| crystal | symmetry | case | method | largest eigenvalue of the κ_l tensor at 300 K (HSE06 + BTE) [W/mK] | κ_L,avg (300 K, isotopically pure, BTE, HSE06) [W/mK] | four-phonon scattering rate normalized to the total rate for heat-carrying phonons at 300 K (BTE at the HSE06 level) [%] | mean free path above which phonons carry half of the heat at 300 K (Boltzmann transport, HSE06) [nm] | lattice thermal conductivity κ_a at 300 K (Boltzmann transport, HSE06 hybrid functional) [W/mK] | HSE06 phonon thermal conductivity in the b direction at 300 K from Boltzmann transport theory [W/mK] |
|---|---|---|---|---|---|---|---|---|---|
| Be2PtS3 | P-4m2 | temperature: 300 | DFT-HSE06 | 76.66 | 58.71 | 4.9 | 171.8 | 76.66 | 76.66 |